[r2SCAN ΔSCF on r2SCAN+rVV10 geometries] amorphous HfO2 with 6.7 OH per nm², surface Hf atom (bonded to 6 O, and to N of the adsorbate; 1.5 Å below the adsorbate-free surface's top heavy atom) beside the adsorbed product of the step O-H* + Ta(NMe2)5 → O-Ta(NMe2)4* + HNMe2, coverage 0.84 per nm² (remark: its lab check passed, but had no case like this; one small patch, and a learned potential made the glass; the product may have lower forms; less sure for a transition metal in a compound): Hf 4f7/2 binding energy shift relative to the substrate peak = 0.50 eV, initial-state Hf 4f7/2 chemical shift referenced to the substrate signal = 0.43 eV, ΔBE_final(Hf 4f7/2) vs. substrate peak = 0.07 eV